## a-InGaZnO₄ (low density, 4.75 g/cc), Zn atom (bonded to 4 O at 1.89 to 2.07 Å), quenched sample no. 7, free of defects
LAK on r2SCAN geometries results
remark: such values missed their lab check; a learned potential made the glass
C_Q(⁶⁷Zn): 25.0 MHz